compound, symmetry, system, theory, result
trigonal Mn2Ir3Ge, "P-3m1, #164", external pressure of 6 GPa, MACE-MPA-0 (machine-learned potential), shear modulus (Hill average) 56.68 GPa; Young's modulus (Hill average) 159.2 GPa; elastic constant C11 422.9 GPa; elastic constant C12 235.2 GPa; elastic constant C13 180.4 GPa; elastic constant C33 450.0 GPa
rhombohedral Pb4GeTe5, "R-3m, #166", -, r2SCAN, shear modulus (Hill average) 28.79 GPa; Young's modulus (Hill average) 70.81 GPa; elastic constant C11 79.47 GPa; elastic constant C12 17.92 GPa; elastic constant C13 32.53 GPa
cubic WAg3, "Pm-3m, #221", -, SevenNet-0 (machine-learned potential), shear modulus (Hill average) 33.23 GPa; Young's modulus (Hill average) 91.06 GPa; elastic constant C11 147.5 GPa; elastic constant C12 101.3 GPa; elastic constant C44 42.43 GPa; Poisson's ratio (Hill average) 0.370
tetragonal Ti2CoAl5, "P4/mmm, #123", -, EAM (force field), shear modulus (Hill average) 38.16 GPa; Young's modulus (Hill average) 100.7 GPa; elastic constant C11 160.7 GPa; elastic constant C12 50.04 GPa; elastic constant C13 74.29 GPa; elastic constant C33 117.5 GPa
Sn3Pb4Si3, Imm2, -, PET-OMAD-S (machine-learned potential), shear modulus (Hill average) 13.21 GPa; Young's modulus (Hill average) 35.85 GPa; Poisson's ratio (Hill average) 0.357; longitudinal speed of sound in a polycrystal 3.011 km/s; transverse speed of sound in a polycrystal 1.419 km/s; elastic Debye temperature 149.6 K
Cd2ZnSe3, P3m1, on the lattice of Cd2ZnS3, Stillinger-Weber (force field), shear modulus (Hill average) 34.98 GPa; Young's modulus (Hill average) 92.08 GPa; elastic constant C11 121.9 GPa; elastic constant C12 55.34 GPa; elastic constant C13 62.59 GPa; elastic constant C33 153.1 GPa
Co6GaAl5, Cmmm, -, SevenNet-0 (machine-learned potential), shear modulus (Hill average) 72.64 GPa; Young's modulus (Hill average) 193.1 GPa; Poisson's ratio (Hill average) 0.329; longitudinal speed of sound in a polycrystal 6.572 km/s; transverse speed of sound in a polycrystal 3.315 km/s; elastic Debye temperature 487.6 K
triclinic AsI2, "P-1, #2", -, r2SCAN+D3(BJ), shear modulus (Hill average) 5.78 GPa; Young's modulus (Hill average) 14.37 GPa; Poisson's ratio (Hill average) 0.243
cubic WAg12, "Im-3, #204", -, SevenNet-l3i5 (machine-learned potential), shear modulus (Hill average) 7.42 GPa; Young's modulus (Hill average) 21.58 GPa; elastic constant C11 121.9 GPa; elastic constant C12 56.44 GPa; elastic constant C44 0.78 GPa; Poisson's ratio (Hill average) 0.454
monoclinic NbCr3C2N2, "C2/m, #12", -, PET-OMat-S (machine-learned potential), shear modulus (Hill average) 168.2 GPa; Young's modulus (Hill average) 416.5 GPa; Poisson's ratio (Hill average) 0.238; longitudinal speed of sound in a polycrystal 8.479 km/s; transverse speed of sound in a polycrystal 4.968 km/s; elastic Debye temperature 783.5 K
Cs2NaScCl6 double perovskite, "Fm-3m, #225", cell parameters taken from Cs2NaTbCl6, r2SCAN, shear modulus (Hill average) 9.96 GPa; Young's modulus (Hill average) 24.36 GPa; elastic constant C11 27.83 GPa; elastic constant C12 8.06 GPa; elastic constant C44 10.01 GPa
Ca3Cu2Be2P4, P-3m1, -, PET-OMAD-S (machine-learned potential), shear modulus (Hill average) 52.45 GPa; Young's modulus (Hill average) 128.8 GPa; elastic constant C11 174.1 GPa; elastic constant C12 46.42 GPa; elastic constant C13 39.93 GPa; elastic constant C33 119.9 GPa
tetragonal LaAu4Al3, "P4/mmm, #123", -, PET-OMAD-S (machine-learned potential), shear modulus (Hill average) 25.29 GPa; Young's modulus (Hill average) 69.92 GPa; elastic constant C11 135.6 GPa; elastic constant C12 66.53 GPa; elastic constant C13 84.02 GPa; elastic constant C33 161.7 GPa
cubic SnZn3, "Pm-3m, #221", cell parameters taken from SnNi3, SevenNet-0 (machine-learned potential), shear modulus (Hill average) 51.75 GPa; Young's modulus (Hill average) 143.1 GPa; elastic constant C11 251.3 GPa; elastic constant C12 178.7 GPa; elastic constant C44 65.66 GPa; Poisson's ratio (Hill average) 0.383
cubic TiAu3, "Pm-3m, #221", -, EAM (force field), shear modulus (Hill average) 24.72 GPa; Young's modulus (Hill average) 70.11 GPa; elastic constant C11 158.3 GPa; elastic constant C12 134.5 GPa; elastic constant C44 40.08 GPa; Poisson's ratio (Hill average) 0.418
monoclinic Cu2InSeS2, "Cc, #9", -, PET-OMAD-S (machine-learned potential), shear modulus (Hill average) 18.38 GPa; Young's modulus (Hill average) 50.93 GPa; Poisson's ratio (Hill average) 0.385; longitudinal speed of sound in a polycrystal 4.338 km/s; transverse speed of sound in a polycrystal 1.873 km/s; elastic Debye temperature 230.8 K
monoclinic InAl5As5Sb, "Cm, #8", -, MACE-MPA-0 (machine-learned potential), shear modulus (Hill average) 29.17 GPa; Young's modulus (Hill average) 76.59 GPa; Poisson's ratio (Hill average) 0.313; Vickers hardness (empirical estimate) 4.404 GPa; longitudinal speed of sound in a polycrystal 5.117 km/s; transverse speed of sound in a polycrystal 2.669 km/s
monoclinic InAlS2, "Cm, #8", -, MACE-MPA-0 (machine-learned potential), shear modulus (Hill average) 10.23 GPa; Young's modulus (Hill average) 24.59 GPa; Poisson's ratio (Hill average) 0.202; longitudinal speed of sound in a polycrystal 2.925 km/s; transverse speed of sound in a polycrystal 1.788 km/s; elastic Debye temperature 196.7 K
orthorhombic BiSF, "Pnma, #62", -, rev-vdW-DF2, shear modulus (Hill average) 33.43 GPa; Young's modulus (Hill average) 81.52 GPa; Poisson's ratio (Hill average) 0.219; longitudinal speed of sound in a polycrystal 3.498 km/s; transverse speed of sound in a polycrystal 2.098 km/s
rhombohedral SnSe2, "R-3m, #166", -, rev-vdW-DF2, shear modulus (Hill average) 15.25 GPa; Young's modulus (Hill average) 38.70 GPa; elastic constant C11 95.31 GPa; elastic constant C12 24.95 GPa; elastic constant C13 12.86 GPa; elastic constant C33 22.61 GPa
tetragonal Co4PtPd2Ni3, "P4mm, #99", -, MACE-MPA-0 (machine-learned potential), shear modulus (Hill average) 86.20 GPa; Young's modulus (Hill average) 226.1 GPa; elastic constant C11 342.1 GPa; elastic constant C12 88.46 GPa; elastic constant C13 167.7 GPa; elastic constant C33 267.9 GPa
tetragonal LuSbO4, "I41/amd, #141", cell parameters taken from LuVO4, PET-MAD-S 1.6+D3(BJ) (machine-learned potential), shear modulus (Hill average) 55.20 GPa; Young's modulus (Hill average) 152.7 GPa; elastic constant C11 350.1 GPa; elastic constant C12 97.44 GPa; elastic constant C13 163.8 GPa; elastic constant C33 456.0 GPa
rhombohedral Ag2TiWO6, "R3, #146", -, CHGNet 0.3.0+D3(BJ) (machine-learned potential), shear modulus (Hill average) 8.93 GPa; Young's modulus (Hill average) 25.92 GPa; elastic constant C11 150.4 GPa; elastic constant C12 96.73 GPa; elastic constant C13 63.87 GPa; elastic constant C33 89.04 GPa
rhombohedral Cd2BiSbO6, "R-3, #148", -, PET-OMat-S (machine-learned potential), shear modulus (Hill average) 54.30 GPa; Young's modulus (Hill average) 141.5 GPa; elastic constant C11 227.9 GPa; elastic constant C12 108.8 GPa; elastic constant C13 75.00 GPa; elastic constant C33 145.2 GPa
hexagonal Sc3CoGa, "P63/mmc, #194", -, MACE-MPA-0 (machine-learned potential), shear modulus (Hill average) 40.76 GPa; Young's modulus (Hill average) 103.4 GPa; elastic constant C11 116.7 GPa; elastic constant C12 47.40 GPa; elastic constant C13 51.25 GPa; elastic constant C33 138.0 GPa
tetragonal W2CoPtNi2, "P4mm, #99", -, PET-OMat-S (machine-learned potential), shear modulus (Hill average) 90.08 GPa; Young's modulus (Hill average) 239.5 GPa; elastic constant C11 402.2 GPa; elastic constant C12 136.3 GPa; elastic constant C13 182.6 GPa; elastic constant C33 305.4 GPa
orthorhombic CsHg2GaTe4, "I222, #23", cell parameters taken from CsHg2InTe4, PBEsol, shear modulus (Hill average) 6.43 GPa; Young's modulus (Hill average) 16.08 GPa; Poisson's ratio (Hill average) 0.249; longitudinal speed of sound in a polycrystal 1.796 km/s; transverse speed of sound in a polycrystal 1.038 km/s
tetragonal Cu9AuSn2, "P4/mmm, #123", cell parameters taken from Pd9AuSn2, PET-OMat-S (machine-learned potential), shear modulus (Hill average) 14.75 GPa; Young's modulus (Hill average) 39.68 GPa; elastic constant C11 66.44 GPa; elastic constant C12 38.33 GPa; elastic constant C13 34.01 GPa; elastic constant C33 46.85 GPa
monoclinic C14H4Se12, "P21, #4", -, PET-OMat-S+D3(BJ) (machine-learned potential), shear modulus (Hill average) 9.20 GPa; Young's modulus (Hill average) 22.61 GPa; Poisson's ratio (Hill average) 0.229
tetragonal NbCo2Pt, "P4/mmm, #123", -, SevenNet-0 (machine-learned potential), shear modulus (Hill average) 52.15 GPa; Young's modulus (Hill average) 143.7 GPa; elastic constant C11 310.7 GPa; elastic constant C12 217.2 GPa; elastic constant C13 142.0 GPa; elastic constant C33 213.2 GPa
Na2LaInSe4, P2/m, -, PET-MAD-S 1.6 (machine-learned potential), shear modulus (Hill average) 23.80 GPa; Young's modulus (Hill average) 59.27 GPa; Poisson's ratio (Hill average) 0.245; longitudinal speed of sound in a polycrystal 3.809 km/s; transverse speed of sound in a polycrystal 2.214 km/s; elastic Debye temperature 245.9 K
rhombohedral HgInPSe, "R3m, #160", -, SOGGA, shear modulus (Hill average) 22.16 GPa; Young's modulus (Hill average) 59.28 GPa; elastic constant C11 93.07 GPa; elastic constant C12 42.02 GPa; elastic constant C13 41.62 GPa; elastic constant C33 111.2 GPa